Computed values

| Formula | Space group | Case | Theory | Remark | Result |
|---|---|---|---|---|---|
| LaAuOS | Cmme | - | PBEsol | - | mean atomic volume 19 Å3/atom |
| NbHf2GeO8 | Cmmm | - | r²SCAN+rVV10 | doubtful: it includes the strain energy of another functional's geometry | formation energy -3.1 eV/atom |
| C5FeO5 | C2/c | ε_biax = +2.4% in the (100) plane | rVV10 | - | m_e* 4.97 m_e |
| Pb6S2SeTe3 | C2/m | - | MN12-SX | - | computed smallest valence-to-conduction band gap at the same k-point 1.339 eV; median optical excitation energy 3.078 eV |
| InCuSi2O6 | R3 | ε_biax = +0.5% in the (0001) plane | HSE06 | - | computed band gap 2.2 eV |
| CO2 phase III | - | at 2 GPa | PBEsol+D3 | - | directionally averaged hole effective mass (harmonic mean) 2.232 m_e |
| Zn6CdTe7 | R3m | - | PBEsol | - | m_e* 0.08 m_e |
| Sn3S2Se4 | P3m1 | - | r²SCAN+D3(BJ) | - | formation energy -0.5 eV/atom |
| ordered Cd0.25Zn0.75S0.625Te0.375 | P3m1 | - | Stillinger-Weber (force field) | - | Hill-averaged shear modulus G_H 33.87 GPa; Young's modulus (Voigt–Reuss–Hill average) 90.25 GPa; elastic stiffness coefficient c11 158.1 GPa; elastic stiffness coefficient c12 76.57 GPa; elastic stiffness coefficient c13 60.67 GPa; elastic stiffness coefficient c33 112.1 GPa |
| Co2Pt2Ni3 | R-3m | -1.2% uniaxial strain along [1-100] | PBEsol | - | magnetic moment 0.8 μ_B/atom |
| GeBi2Sb2Se7 | P-3m1 | - | TASK | - | directionally averaged hole effective mass (harmonic mean) 0.284 m_e |
| Ir7Nb5 | Pmm2 | ε_[010] = -1.2%, uniaxial | CHGNet 0.3.0 (machine-learned potential) | doubtful: it relaxed to a cell whose proportions differ from the given one's by over 8% | mean atomic volume 16 Å3/atom |
| ZrBaO3 | I4/mcm | shear strain of +2.25% between the [100] and [001] directions | G0W0+BSE | - | reflectivity at 589 nm 14.41 %; RI at 589 nm 2.224 |
| CdAg2GeTe4 | I-42m | ε_[100] = -3%, uniaxial | PET-OMAD-S (machine-learned potential) | - | mean atomic volume 31 Å3/atom |
| Np2S5 | P42/nmc | - | PET-OMat-S (machine-learned potential) | - | Hill-averaged shear modulus G_H 32.23 GPa; Young's modulus (Voigt–Reuss–Hill average) 85.03 GPa; elastic stiffness coefficient c11 147.9 GPa; elastic stiffness coefficient c12 61.87 GPa; elastic stiffness coefficient c13 46.47 GPa; elastic stiffness coefficient c33 110.9 GPa |
| Ba2PdNiSb2 | P-6m2 | -1.2% biaxial strain in the (0001) plane | PBEsol | - | magnetic moment 0.0 μ_B/atom |